Computed values

r2SCAN+rVV10 predicts that P21/c Pt5Se4(001) on Fm-3m CaF2(110) (remark: this method failed a lab check: work of separation) has a separation work of 0.43 J/m2.
r2SCAN with HSE06 band edges gives Re2P on 6H-SiC(0001) (remark: this method failed its lab check) an E_c − E_F at the interface of 1.06 eV and an E_F − E_v at the interface of 1.85 eV.
r2SCAN with HSE06 band edges gives In on H-terminated diamond(111) (remark: this method failed its lab check) an E_c − E_F at the interface of 4.81 eV and an E_F − E_v at the interface of 0.49 eV.
r2SCAN+rVV10 predicts that a cubic DyH2(111)/rhombohedral RbYS2(10-14) junction has a minimum distance across the interface d_min of 2.15 Å and an interface dipole barrier of 0.75 eV.